| Formula | Case | Method | Remark | Result |
|---|---|---|---|---|
| a Si dangling bond (backed by two Ge and one Si) with added O near the interface of HfO2/SiO2 on Si0.75Ge0.25(001) strained to Si | 0.6 Å into the Si0.75Ge0.25 from interface 4, the lower (001) face of Si0.75Ge0.25 against SiO2 | r2SCAN | one site in one model; the site was built around H, so may be tight; a lower structure may be missing; the passivant also bonds to other atoms; not checked against measurements | reaction energy ΔE of passivation by atom exchange with O<sub>2</sub> molecules, for a Fermi level in the middle of the Si<sub>0.75</sub>Ge<sub>0.25</sub> band gap (ΔE < 0 if exothermic) -4.94 eV; passivation reaction energy (negative if exothermic) from H2O, releasing H2 (Fermi level at mid-gap of Si0.75Ge0.25) -2.45 eV |
| regular C-C bond with added O near the interface of SiO2 on the polar faces of 4H-SiC (model 4) | 1.1 Å into the 4H-SiC from interface 1, the Si face, (0001), of 4H-SiC against SiO2 | HSE06 | one site in one model; the defect moves or rebonds away from this site; not checked against measurements | reaction energy of defect passivation against molecular O<sub>2</sub>, with the Fermi level half the band gap above the 4H-SiC valence band edge (positive if endothermic, negative if exothermic) -1.48 eV; passivation reaction energy (negative if exothermic) from H2O, releasing H2 (Fermi level at mid-gap of 4H-SiC) 1.14 eV |